First-principles data

AlB2N3 (P-4m2, No. 115) by GGA-PBEsol → computed band-gap energy 2.13 eV
Ge4SF6 (R3), at 3 GPa by N12-SX → computed band-gap energy 3.87 eV
Ru-Ni-Al compound Ru2NiAl3 (P-3m1, No. 164), +1.5% (0001) biaxial strain by DFT-LDA → computed band-gap energy 0.00 eV
InGa3Al4Sb8 (R3m) by HSE06 hybrid DFT → computed band-gap energy 0.84 eV